DFT results

Li₂MnF₅ (P1̄, triclinic)
functional: r2SCAN+rVV10
largest spin moment on one atom: 3.410 μB

Ba2MgIrO6 (Fm-3m), Li substituting for Mg, 1 in 4
functional: HSE06
remark: not the ground state; doubtful
largest spin moment on one atom: 1.586 μB

TiVCl₆ (C2/m, monoclinic)
functional: r2SCAN+rVV10
largest spin moment on one atom: 2.237 μB

BaTiV₂O₈ (P3̄m1, trigonal), bromine-for-oxygen substitution (1-fold site), 1 in every 24 substituted
functional: mBEEF
remark: doubtful: the run may have ended in a false, metastable or unconverged electronic or spin state
largest spin moment on one atom: 0.711 μB

KCeSiS₄ (P2₁/m, monoclinic)
functional: TASK
largest spin moment on one atom: 0.957 μB

OsBr₄ (osmium(IV) bromide) (Cmmm, orthorhombic)
functional: LDA
largest spin moment on one atom: 1.010 μB

rinneite (K₃NaFeCl₆)
functional: r2SCAN+rVV10
largest spin moment on one atom: 3.625 μB

Ag₂RuBr₆ (R3̄, rhombohedral), nanosheet, 2 layers thick
functional: r2SCAN+D3(BJ)
largest spin moment on one atom: 1.168 μB